Computed values

compound & symmetry & case & method & remark & EA [eV] \\
\hline
Sc2S3 (010) surface & C2/c & film thickness 10.8 Å & DFT (r2SCAN) & - & 4.12 \\
WMo2Se6 & - & neutral Mo on the Se site (Mo_Se) (next to 2 Mo and 1 W) in a sheet, 27-site supercell & LAK & doubtful & 3.83 \\
Cs2KInCl6 & Fm-3m & (110) surface, 15.4 Å film & DFT (PBEsol) & - & 3.11 \\
SiGe & C2/m & (001) surface, 20.1 Å film, hydrogen-capped & HSE06@PBE & doubtful: the cell's symmetry or starting geometry may have kept it from a lower structure & 3.46 \\
LaAt3 & - & freestanding sheet & SOGGA & - & 3.64 \\
RbGaSbH (11-20) surface & P3m1 & film thickness 6.5 Å & DFT (r2SCAN) & - & 2.54 \\
KRuO3 & P21/c & (010) surface, 8.2 Å film & N12-SX & doubtful & 3.05 \\
BeCdHgS3 (11-20) surface & P3m1 & film thickness 7.8 Å & DFT (PBEsol) & - & 4.27 \\
Pd2Se3 & Cmcm & sheet, 1 layer & HSE06+D3 & - & 4.11 \\
HfSeTe & F-43m & (001) surface, 10.9 Å film & DFT (r2SCAN) & - & 5.08 \\
HfZrSnSe6 & R3 & freestanding sheet, 1-layer slab & r2SCAN+D3(BJ) & - & 5.68 \\
scheelite YNbO4 (101) surface & - & film thickness 4.7 Å & HSE12s & - & 1.43 \\